Computed values

| formula | symmetry | functional | result |
|---|---|---|---|
| BaMnSiSe$_{4}$ | P2$_{1}$/m | r2SCAN+rVV10 | rms atomic displacement of barium per Cartesian direction at 0 K 0.043 Å; rms atomic displacement of manganese per Cartesian direction at 0 K 0.055 Å; rms atomic displacement of silicon per Cartesian direction at 0 K 0.049 Å; rms atomic displacement of selenium per Cartesian direction at 0 K 0.048 Å |
| CaMg$_{5}$As$_{4}$ | P$\bar{3}$m1 | DFT-r2SCAN | rms atomic displacement of calcium per Cartesian direction at 0 K 0.053 Å; rms atomic displacement of magnesium per Cartesian direction at 0 K 0.061 Å; rms atomic displacement of arsenic per Cartesian direction at 0 K 0.043 Å |
| AlTe | P6$_{3}$/mmc | r2SCAN+rVV10 | rms atomic displacement of aluminum per Cartesian direction at 0 K 0.057 Å; rms atomic displacement of tellurium per Cartesian direction at 0 K 0.042 Å |
| Ni$_{2}$HfGa | Fm$\bar{3}$m | DFT-r2SCAN | rms atomic displacement of nickel per Cartesian direction at 0 K 0.049 Å; rms atomic displacement of hafnium per Cartesian direction at 0 K 0.032 Å; rms atomic displacement of gallium per Cartesian direction at 0 K 0.040 Å |